Calculated properties

| compound | space group | system | method | remark | result |
|---|---|---|---|---|---|
| one-OH-one-H-per-dimer Ge(100)-(2×1) with all OH on the same side of the row, after 0.8 nm⁻² of the OH is displaced by Cl | - | 1.28 nm² cell | HSE06//r²SCAN+rVV10 | r2SCAN+rVV10 missed its lab check on level shifts | shift of the vacuum level from the unmodified surface (against the potential deep in the slab) 0.29 eV |
| SiH3N(C(CH3)(NCH(CH3)2))(CH(CH3)2) adsorbed on Co/Si-terminated CoSi2(110) | - | - | detailed balance with unit sticking on r²SCAN+rVV10//rev-vdW-DF2 | the same calculation in rev-vdW-DF2 missed its lab check on binding energies; a lower, chelated state may have been missed; some starts fell apart, so it may be short-lived | log10 of the desorption rate constant in s⁻¹ (300 °C) 12.1; log10 of the desorption rate constant in s⁻¹ (400 °C) 13.3 |
| bare WC(0001), ending in W | - | ordered monolayer of the amine C8H19N (R-NH2 → RNH2*, R = octyl), 5.47 molecules per nm², 2 per cell | optB88-vdW on rev-vdW-DF2 geometries | not checked against measurements; noisy by about 0.05 eV | work function of the uncoated surface 5.08 eV |
| gas-phase silyl-transfer TS leading from the reactants CoCl2 and SiHCl3 to the products Co(SiCl3)Cl and HCl | - | quartet path | ωB97X-D3(BJ) | - | magnitude of the imaginary frequency 259 cm-1; Co-Cl distance (additional bond between the two reactants) 2.42 Å; Co-Cl Mayer bond order (additional bond between the two reactants) 0.44; Co-H distance (additional bond between the two reactants) 1.97 Å; Co-H Mayer bond order (additional bond between the two reactants) 0.13; total Hirshfeld charge on the first reactant's atoms -0.05 e |
| gaseous Hf(C15H39N4Si3)(Me) (C15H39N4Si3 has SMILES C[Si](C)(C)[N-]CCN(CC[N-][Si](C)(C)C)CC[N-][Si](C)(C)C) | - | from the crystal with space group Pbca, 8 formula units per primitive cell, hypothetical packing copied from the Zr analogue | rev-vdW-DF2 | - | dipole moment 3.33 D; mean Hf-N bond length 2.198 Å; mean Hf-C bond length 2.260 Å |
| beta-Ga2O3 | C2/m | Zn on Ga's site next to interstitial H, charge +1, spin 1/2, on the Ga site with 4 O at a mean 1.84 Å, about C1 symmetry, nucleus: Ga with 4 O at 1.81 to 1.86 Å, 3.3 Å from the atom with the most spin | hybrid DFT (HSE06) | the isotropic part lacks core polarization | principal ⁶⁹Ga hyperfine value (smallest in size) -25.9 MHz; principal ⁶⁹Ga hyperfine value (middle in size) -27.0 MHz; principal ⁶⁹Ga hyperfine value (largest in size) -27.7 MHz |
| Ni(iPr-dad)2 adsorbed on Al/Ni-terminated NiAl(110) precovered with 0.6 iPr-dad per nm² | - | 1.64 nm² cell, iPr-dad: 1,4-diisopropyl-1,4-diazabutadiene | optB88-vdW//rev-vdW-DF2 | the same calculation in rev-vdW-DF2 missed its lab check on clean surfaces | adsorption energy (negative if bound) -1.54 eV; change in adsorption energy from the clean surface (positive if weaker) -0.15 eV |
| MoF5* + H* → MoF4* + HF* step on the (110) facet of tetragonal-phase MoSi2 with Mo/Si termination | - | - | r²SCAN+rVV10//rev-vdW-DF2 | the same calculation in rev-vdW-DF2 missed its lab check | activation barrier from the separately adsorbed reactants 1.52 eV |
| (001)-oriented Si0.25Ge0.75 (2×1 surface, H-capped apart from the active site) | - | band of the wag of BH2 bonded to two Si (one mode per cell) at the reacting site after the step B2H6(g) → BH3* + BH3(g) (at the two atoms of one dimer (bare Si and bare Si)), 2.5 nm² cell | DFT (PBEsol) | not checked against measurements; the product may have lower forms; rough, from few k-points | infrared intensity (per cell, summed over both in-plane directions) 23 km/mol |
| amorphous In-Ga-Zn-O (In:Ga:Zn = 1:3:2) | - | Zn atom (bonded to 4 O; 3.74 Å from the defect) at an O vacancy holding one H (charge -1; as H on metal; the missing O was bonded to 2 Ga and 1 Zn; nearest metals Ga at 1.5 Å, Ga at 1.7 Å, Zn at 2.3 Å, Ga at 3.2 Å and Ga at 3.3 Å) | LAK on r²SCAN geometries | such values missed their lab check; a learned potential made the glass; metals trap two of the electrons, and in HSE06 such forms are almost never as stable as charge +1 | quadrupole coupling C_Q of ⁶⁷Zn -32.7 MHz |
| reaction Me-amd* → CH3NC(CH3)NCH2* + H* on Ru(10-15) precovered with 23.6 B per nm² | - | 1.35 nm² cell, Me-amd: N,N'-dimethylacetamidinate | optB88-vdW//rev-vdW-DF2 | not checked against measurements; the surface itself rearranges; the layer rearranges into a higher form than its reference, and a lower one may exist; the search may have missed a lower arrangement of the layer | reaction energy (each species adsorbed separately) -0.74 eV |
| amorphous In-Ga-Zn-O (In:Ga:Zn = 1:1:2) | - | O atom (neighbours Ga at 1.84 Å (which has 3 O), In at 2.09 Å (5 O), Zn at 2.16 Å (4 O), In at 2.39 Å (7 O); 2.54 Å from the defect) at an O vacancy holding one H (charge -1; as H on metal; the missing O was bonded to 1 In, 1 Ga and 1 Zn; nearest metals Ga at 1.7 Å, In at 2.2 Å, Zn at 2.4 Å, Zn at 3.1 Å and Zn at 3.2 Å) | HSE06 ΔSCF on r²SCAN geometries | not checked against measurements; a learned potential made the glass; it may ionize in a larger cell; metals trap two of the electrons, and in HSE06 such forms are almost never as stable as charge +1; without the cell's charged background, about 0.2 eV higher per unit of positive charge | core-level O 1s binding-energy shift (relative to its element's mean in the defect-free film) -0.52 eV |
| polar orthorhombic Pca2_1 phase of HfO2 with 12.5% of its cations replaced by Y clustered on neighbouring sites and 3.12% of its O sites vacant for charge compensation | - | stress-free, Hf28Y4O62 cell, uniform polarization reversal with the polar and spacer layers swapping roles | r²SCAN+rVV10 | not checked against measurements | switching barrier 57.1 meV per formula unit; energy of the reversed state relative to the start, with the dopants left in place 44.8 meV per formula unit; spontaneous polarization (half the charge switched along c) 42.5 μC/cm² |
| a-In-Ga-O (cation ratio In:Ga = 2:1) | - | O atom (bonded to 3 In and 1 Ga; 3.58 Å from the defect) at interstitial H (charge -1; as a hydroxyl; nearest metals Ga at 2.5 Å, In at 2.6 Å, In at 2.7 Å, Ga at 2.8 Å and In at 3.5 Å) | HSE06 on r²SCAN geometries | such values missed their lab check; a learned potential made the glass; it may ionize in a larger cell; metals trap two of the electrons, and in HSE06 such forms are almost never as stable as charge +1 | quadrupole coupling C_Q of ¹⁷O 3.76 MHz |
| a-In-Zn-O (cation ratio In:Zn = 1:1) | - | O atom (of a hydroxyl; neighbours Zn at 1.98 Å (which has 4 O), In at 2.15 Å (5 O), Zn at 2.20 Å (4 O); H at 1.004 Å; 1.0 Å from the defect) at interstitial H (charge +1; as a hydroxyl; nearest metals Zn at 2.5 Å, Zn at 2.5 Å, In at 2.6 Å, Zn at 2.9 Å and Zn at 2.9 Å), 1 eV broadening, energy scale calibrated to ZnO's measured peak | r²SCAN with a full core hole | such values missed their lab check; a learned potential made the glass | onset of the O K-edge absorption (where the cross-section reaches 0.25 Mb) 533.09 eV; centroid of the O K-edge absorption (over 528 to 548 eV) 539.42 eV; peak energy of the O K-edge absorption (the only peak) 539.1 eV |
| Si(CH3)3(OC(CH3)(CHC(CH3)(O)))* → Si(CH3)2(OC(CH3)(CHC(CH3)(O)))* + CH3* on the Cu(111) surface | - | - | RPBE//rev-vdW-DF2 | - | energy of the transition state relative to the gas-phase reactant 2.84 eV |
| chd* → cyclo[CH2CHCHCHCHCH]* + H* on the (110) facet of Mo precovered with 8.0 Cl per square nanometre | - | 1.12 nm² cell, chd: 1,3-cyclohexadiene | harmonic transition-state theory on r²SCAN+rVV10//rev-vdW-DF2 | the same calculation in rev-vdW-DF2 missed its lab check on clean surfaces' barriers; the barrier may be too low, as DFT didn't follow the whole path; may be too fast, as any rise to the separated fragments isn't counted | log10 of the forward rate constant in s⁻¹ (200 °C) 0.0; log10 of the forward rate constant in s⁻¹ (300 °C) 2.1; log10 of the forward rate constant in s⁻¹ (400 °C) 3.6; log10 of the reaction probability per collision from the gas (300 °C, if the layer doesn't block it) -10.3 |
| diamond cubic Si | - | (Pt_Si–Li_i) defect complex, net spin 1 μB at charge 0 and 2 μB at charge -1 | HISS + one-dimensional multiphonon theory with HSE06 coupling | the spin is unsure; such values missed their lab check badly, and real capture can be far faster | direct multiphonon capture cross-section at 300 K (electron capture at charge 0) 4.2e-17 cm² |
| initially clean α-Al2O3(1-102) after 1:2 replacement of oxygen by bromine (6.6 O nm⁻² replaced) | - | 1.22 nm² cell | RPBE//r²SCAN+rVV10 | a rebuilt layer, which a real surface needn't reach | shift of the vacuum level from the unmodified surface (against the potential deep in the slab) 1.75 eV |
| ZnGaInO4 | P2/m | Mn_Ga center, Ga and Zn ordered in rows, charge -1, spin 5/2, about Cs symmetry, nucleus: O with 1 Mn at 2.08 Å and 3 In at 2.15 to 2.18 Å, 2.08 Å from the atom with the most spin | DD-PBE0 on HSE06 geometries | - | isotropic ¹⁷O hyperfine coupling a -7.96 MHz; axial ¹⁷O hyperfine coupling b (A∥ = a + 2b) -0.79 MHz; quadrupole coupling eQVzz/h of ¹⁷O 1.24 MHz; net spin on the atom (in its Voronoi cell) 0.060 electrons |
| C | Fd-3m | Li_C center, net spin 2 μB at charge +1 and 3 μB at charge 0 | DFT (r2SCAN) | the spin is unsure; such barriers missed their lab check, and real ones can be far lower | classical capture barrier from the configuration-coordinate curves (hole capture at charge 0) 0.36 eV; Marcus capture barrier (hole capture at charge 0) 0.05 eV |
| HfO2 | Pca21 | (Mg_Hf–Si_Hf) defect complex, charge -1, spin 1/2, about C1 symmetry, nucleus: Si with 6 O at 1.75 to 1.89 Å, part of the defect, 1.75 Å from the atom with the most spin | PBEsol on HSE06 geometries | this charge is never the stable one; the electron may be partly the host's own | net spin on the atom (in its Voronoi cell) -0.009 electrons |
| a-Ga-Zn-O (cation ratio Ga:Zn = 2:1) | - | O atom (bonded to 3 Ga and 1 Zn; 3.79 Å from the defect) at interstitial H (charge +1; as a hydroxyl; nearest metals Ga at 2.3 Å, Zn at 2.6 Å, Zn at 2.6 Å, Ga at 3.1 Å and Zn at 3.1 Å) | LAK on r²SCAN geometries | such values missed their lab check; a learned potential made the glass; the sign means little, as η is near 1 | quadrupole coupling C_Q of ¹⁷O 2.33 MHz |
| rocksalt MgO | - | Hg_Mg center, charge +1, spin 1/2, about D4h symmetry, nucleus: Hg with 6 O at 2.17 to 2.29 Å, part of the defect and with the most spin | r²SCAN on HSE06 geometries | - | net spin on the atom (in its Voronoi cell) 0.228 electrons |
| SiO2(101) (α-cristobalite, 4.9 single silanols/nm²) | - | gain peak (mostly the O-H stretch of hydrogen-bonded OH bonded to Si; the lower in wavenumber of 2 such) in the infrared difference spectrum (after less before, reacting groups only, field normal to the surface, 20 cm-1 line width) of the step O-SiMe3* + SiH2(NEt2)2 → O-SiH2(NEt2)* + SiMe3(NEt2) (earlier: SiMe3(NMe2) binds at O-H and loses NMe2 as HNMe2), 1.6 nm² cell | r²SCAN+rVV10 | not checked against measurements; the product may have lower forms | infrared intensity gained (per cell, as that of one line of the same height) 610 km/mol |
| amorphous In-Ga-Zn-O (In:Ga:Zn = 3:1:1) | - | O atom (neighbours In at 2.04 Å (which has 6 O), In at 2.10 Å (5 O), In at 2.10 Å (6 O); 2.81 Å from the defect) at an O vacancy holding one H (charge +1; as H on metal; the missing O was bonded to 2 In, 1 Ga and 1 Zn; nearest metals Ga at 1.7 Å, In at 2.2 Å, In at 2.3 Å, Zn at 2.7 Å and Ga at 3.2 Å) | DFT (r2SCAN) | not checked against measurements; a learned potential made the glass; includes a lasting rearrangement of the glass; without the cell's charged background, about 0.2 eV higher per unit of positive charge; with the core hole its sign may differ | initial-state O 1s binding-energy shift (relative to its element's mean in the defect-free film) -0.64 eV; initial-state O 1s binding-energy shift (relative to the same atom without the defect) -0.31 eV |
| Ru/Si-terminated CsCl-type RuSi(110) precovered with 14.4 Si per nm², with NH2 adsorbed | - | 0.97 nm² cell | RPBE//rev-vdW-DF2 | the same calculation in rev-vdW-DF2 missed its lab check on clean surfaces; the surface itself rearranges | formation energy (against NH3(g) and H2(g)) -0.30 eV; change in adsorption energy from the clean surface (positive if weaker) -0.48 eV |
| freestanding (100)-oriented nonpolar Pbcn Hf0.5Zr0.5O2 thin film with a thickness of 6 cation layers | - | indexed on a 4.9 × 5.7 × 5.2 Å cell, Hf and Zr in alternate planes, with 1 × (O replaced by 2 F) on each face per 30 Å² cell | r²SCAN+rVV10 | not checked against measurements | spacing between cation layers 1 and 2 (counted from the surface, mean of both faces) 2.472 Å; spacing between cation layers 2 and 3 (counted from the surface, mean of both faces) 2.479 Å; spacing between cation layers 3 and 4 (counted from the surface, mean of both faces) 2.470 Å |
| RhCl(CO)2(a) → RhCl(CO)(a) + CO(a) on boron-precovered rhodium (211) at 10.3 B nm⁻² | - | 1.07 nm² cell | harmonic transition-state theory on rev-vdW-DF2 | this method missed its lab check on clean surfaces' barriers; may be too fast, as any rise to the separated fragments isn't counted | log10 of the reaction probability per collision from the gas (300 °C) 0.0 |
| reaction Al(iPr-amd)I* → AlI* + iPr-amd* on Al/Cu-terminated θ-CuAl2(101) | - | iPr-amd: N,N'-diisopropylacetamidinate | RPBE//rev-vdW-DF2 | this method puts whole depositions too far uphill | reaction energy (each species adsorbed separately) 0.25 eV |
| CuI | F-43m | in tension along [111], other stresses relaxed | DFT (r2SCAN) | - | true tensile stress (at 1% tensile strain) 0.59 GPa; true tensile stress (at 2.5% tensile strain) 1.45 GPa; true tensile stress (at 5% tensile strain) 2.88 GPa; true tensile stress (at 7.5% tensile strain) 4.29 GPa; true tensile stress (at 10% tensile strain) 5.55 GPa; true tensile stress (at 12.5% tensile strain) 6.66 GPa |
| a-Ga-Zn-O (cation ratio Ga:Zn = 1:5) | - | Ga atom (bonded to 4 O at 1.83 to 1.91 Å), defect-free, quenched sample 4 | HSE06 on r²SCAN geometries | such values missed their lab check; a learned potential made the glass | quadrupole coupling C_Q of ⁷¹Ga 16.9 MHz |